Simulation summary

monoclinic PdCo₂Ta₄Se₁₂ [C2/m], 2D form, 1L by rev-vdW-DF2 (remark: doubtful) → work function 5.3 eV
AuAg3 [Pnma], Hg substituting for Au, 1 in 8 by HSE06 → density of states within about 0.4 eV of the Fermi level 0.227 states/eV per atom
Cs2TeCl4Br2 [I4/mmm], (100) surface, 11.3 Å film by HSE06 → computed band gap 3.2 eV
TlO4Br [Pnma], Cd substituting for Tl, 1 in 4 by r2SCAN → computed widest gap near the Fermi level 1.213 eV, computed gap between filled and empty levels 0.000 eV
tetragonal Y₅SiSe₄ [I4/m] by PBEsol → elastic constant C33 209.4 GPa, elastic constant C44 30.46 GPa, Poisson's ratio (Hill average) 0.259, longitudinal speed of sound in a polycrystal 5.081 km/s, transverse speed of sound in a polycrystal 2.898 km/s, elastic Debye temperature 335.6 K
Ti4MnRh3 [P4/mmm], (110) surface, 10.5 Å film by HSE06 → work function 4.5 eV
tetragonal La₈RhGe₅ [I4̄], neutral Nᵢ, calculated in a cell of 28 atoms by BLYP → density of states within about 0.4 eV of the Fermi level 0.557 states/eV per atom
Heusler HfPd2Sn [Fm-3m], (110) surface, 11.5 Å film by r2SCAN → mean distance to the nearest neighbour 2.787 Å, distance between the film's outermost nuclei 9.488 Å, shortest distance between two atoms 2.746 Å